Computed values

| Formula | Symmetry | Functional | Bulk modulus [GPa] |
|---|---|---|---|
| A15 trimolybdenum silicide | Pm3̄n, #223 | PBEsol | 268 |
| Sc₃Te₄ | C2/m, #12 | PBEsol | 49 |